Computed values

At the DD-PBE0 on HSE06 geometries level, a defect pair of La substituting for Zr and F substituting for O in zircon (ZrSiO$_{4}$) (q = -1, S = 1/2, approximate Cs symmetry) (remark: this charge is never the stable one) shows a N↑ − N↓ summed over all F atoms of 0.03 electrons, a N↑ − N↓ summed over all La atoms of 0.00 electrons, a N↑ − N↓ summed over all O atoms of 0.19 electrons, a N↑ − N↓ summed over all Si atoms of 0.02 electrons and a N↑ − N↓ summed over all Zr atoms of 0.76 electrons.
At the DD-PBE0 on HSE06 geometries level, a defect pair of interstitial F and Hf substituting for In in cubic diindium trioxide (S = 1/2 center of charge +1 and roughly C1 symmetry, on the In site coordinated by 6 O at 2.19 Å on average) (remark: a lower, rearranged state exists) shows a N↑ − N↓ summed over all F atoms of 0.07 electrons, a N↑ − N↓ summed over all Hf atoms of -0.01 electrons, a N↑ − N↓ summed over all In atoms of -0.01 electrons and a N↑ − N↓ summed over all O atoms of 0.95 electrons.
According to HSE, F on O's site next to Ti on Zr's site in monoclinic ZrO2 (P21/c) (charge 0, spin 1/2, on the O site with 3 Zr at a mean 2.09 Å, about C1 symmetry) has a N↑ − N↓ summed over all F atoms of 0.01 electrons, a N↑ − N↓ summed over all O atoms of 0.06 electrons, a N↑ − N↓ summed over all Ti atoms of 0.90 electrons and a N↑ − N↓ summed over all Zr atoms of 0.02 electrons.
According to HSE, F on O's site next to Hf on Y's site in cubic Y2O3 (Ia-3) (charge -1, spin 1/2, on the Y site with 6 O at a mean 2.28 Å, about C1 symmetry) has a N↑ − N↓ summed over all F atoms of 0.00 electrons, a N↑ − N↓ summed over all Hf atoms of 0.00 electrons, a N↑ − N↓ summed over all O atoms of 0.37 electrons and a N↑ − N↓ summed over all Y atoms of 0.62 electrons.
At the HSE level, a defect pair of interstitial F and S substituting for O in monoclinic hafnium(IV) oxide (S = 1/2 center of charge 0 and roughly C1 symmetry, on the O site coordinated by 3 Hf at 2.08 Å on average) (remark: this charge is never the stable one) shows a N↑ − N↓ summed over all F atoms of 0.02 electrons, a N↑ − N↓ summed over all Hf atoms of 0.04 electrons, a N↑ − N↓ summed over all O atoms of 0.43 electrons and a N↑ − N↓ summed over all S atoms of 0.52 electrons.